| formula | space group | case | functional | remark | result |
|---|---|---|---|---|---|
| rock-salt zirconium nitride | - | - | r2SCAN | - | density of states within about 0.2 eV of the Fermi level 0.324 states/eV per atom; mean Fermi velocity 10.46 10⁵ m/s |
| Mo2Ta2HfC5 (110) | C2/m | 5.9 Å thin film | PBE | - | density of states within about 0.2 eV of the Fermi level 0.436 states/eV per atom |
| gamma-titanium aluminide | P4/mmm | - | LDA | - | density of states within about 0.2 eV of the Fermi level 0.870 states/eV per atom; mean Fermi velocity 3.834 10⁵ m/s |
| HfTaS2Te2 | P2/m | - | r2SCAN+D3(BJ) | - | density of states within about 0.2 eV of the Fermi level 0.443 states/eV per atom |
| niobium diselenide | P6_3/mmc | 2D form, 2-layer stack | LDA (VWN) | - | density of states within about 0.2 eV of the Fermi level 0.866 states/eV per atom |
| ordered NiP0.5As0.5 (11-20) | P-6m2 | 5.2 Å thin film | rVV10 | - | density of states within about 0.2 eV of the Fermi level 0.674 states/eV per atom |
| NiCu5 | C2/m | (100) surface, 18.4 Å film | PBE | - | density of states within about 0.2 eV of the Fermi level 0.459 states/eV per atom |
| lacunar spinel GaV4S8 (001) | F-43m | 14.6 Å thin film | PBE | - | density of states within about 0.2 eV of the Fermi level 0.317 states/eV per atom; spin polarisation near the Fermi level -66.34 %; largest spin moment on one atom 1.353 μB |
| TiTaSi2 (010) | Cmmm | 11.1 Å thin film | r2SCAN+SOC | - | density of states within about 0.2 eV of the Fermi level 0.515 states/eV per atom |
| TaNbN2 | Pmm2 | (010) surface, 13.2 Å film | PBEsol | - | density of states within about 0.2 eV of the Fermi level 0.352 states/eV per atom |
| SnInAu (11-20) | R-3m | 4.7 Å thin film | PBE | doubtful | density of states within about 0.2 eV of the Fermi level 0.489 states/eV per atom |
| Al4Ni3 (001) | C2/m | 13.7 Å thin film | WC | - | density of states within about 0.2 eV of the Fermi level 0.546 states/eV per atom |
| ditantalum nitride (10-10) | P-3m1 | 13.4 Å thin film | LDA | - | density of states within about 0.2 eV of the Fermi level 0.574 states/eV per atom |
| indium monotelluride | - | (110)-oriented film, thickness of about 13 Å, with substitution of the outermost In by Pb | LDA | - | density of states within about 0.2 eV of the Fermi level 0.343 states/eV per atom |
| Z-phase CrNbN (100) | - | 7.6 Å thin film | PBE | doubtful | density of states within about 0.2 eV of the Fermi level 0.843 states/eV per atom |
| NbMoSe4 | Cm | sheet, 2 layers | r2SCAN+rVV10 | - | density of states within about 0.2 eV of the Fermi level 0.591 states/eV per atom |
| L12 Au3Cu | - | - | PBEsol | doubtful | density of states within about 0.2 eV of the Fermi level 0.243 states/eV per atom |
| Ta2ZrC3 (010) | Pmmn | 6.8 Å thin film | PBE | - | density of states within about 0.2 eV of the Fermi level 0.258 states/eV per atom |
| ReMo3S5Te3 | Cm | 2D form, 2-layer stack | PBEsol | - | density of states within about 0.2 eV of the Fermi level 0.366 states/eV per atom |
| CoPdSi2 | P21 | (100) surface, 13.8 Å film | r2SCAN | - | density of states within about 0.2 eV of the Fermi level 0.450 states/eV per atom |
| Heusler Zn2AgAu (110) | - | 6.6 Å thin film | r2SCAN+rVV10 | - | density of states within about 0.2 eV of the Fermi level 0.342 states/eV per atom |
| MoN | P63/mmc | - | PBE | - | density of states within about 0.2 eV of the Fermi level 0.397 states/eV per atom |
| Zr3CN2 (10-10) | P-3m1 | 8.5 Å thin film | PBEsol | - | density of states within about 0.2 eV of the Fermi level 0.319 states/eV per atom |
| PtHfSi2 (010) | Pmn2_1 | 22.8 Å thin film | PBE | - | density of states within about 0.2 eV of the Fermi level 0.362 states/eV per atom |